DFT results

We ran rev-vdW-DF2//r2SCAN+rVV10 on the etch step *OH + *OH → *O + H2O(g) (H2O forming from OH and a neighbouring OH; once the site has reacted with 2 HF) on hexagonal La2O3(0001) surface, bare (supercell cross-section 1.20 nm²) (remark: not checked against measurements; a higher saddle may lie on the way; other bonds change too; the initial surface may have a lower form; the saddle covers only a later part of the step; the saddle covers only part of the step) and found that its ΔE‡_rev (adsorbed products → TS) is 0.29 eV.

When the etch step (*Si)2SiBr2 + Br2(g) → (*Si)SiBr3 + *SiBr (Br2 breaking the Si-Si back bond; once the site has reacted with 1 Br2) on (2×1)-reconstructed Si(100) carrying one Br on every dimer atom (1.18 nm^2 surface supercell) is calculated with rev-vdW-DF2//r2SCAN+rVV10 (remark: r2SCAN+rVV10 missed its lab check on barriers; a higher saddle may lie on the way; a ligand bridges two atoms, which the equation doesn't show; a lower path may exist; includes the strain of a crowded layer; one ligand starts as a bridge to another atom; other bonds change too; the saddle covers only a later part of the step; the saddle covers only part of the step), the activation energy of the reverse reaction is 2.12 eV.

When the etch step (*O)2Si(OH)2 + H2O(g) + H2O(g) → (*O)Si(OH)3 + *OH + H2O(g) (H2O breaking the Si-O back bond, with a second H2O as the proton's relay) on amorphous SiO2 with 4.1 OH per nm² (at a site where one Si atom starts bonded to O at 1.60, O at 1.63, O at 1.64, O at 1.64 Å, 1.45 nm² cell) is calculated with rev-vdW-DF2//r2SCAN+rVV10 (remark: r2SCAN+rVV10 missed its lab check on barriers; a higher saddle may lie on the way; one patch of a glass that a learned potential made; one site of one small amorphous model; the surface is metastable, as it has a lower form), the barrier for the reverse step, starting from the adsorbed products is 0.74 eV.

We ran r2SCAN on a regular C-C bond site near the 4H-SiC/SiO2 interface (polar (0001)/(000-1) faces, model 4) (1.1 Å into the 4H-SiC from interface 1, the Si face, (0001), of 4H-SiC against SiO2, total charge +1, reaction: among the atoms of C-H-C, a step that breaks C-H and forms C-C and O-H) (remark: one path at one site in one model; a more direct path may be much lower; the products have a lower arrangement; not checked against measurements) and found that its reverse reaction barrier is 1.05 eV.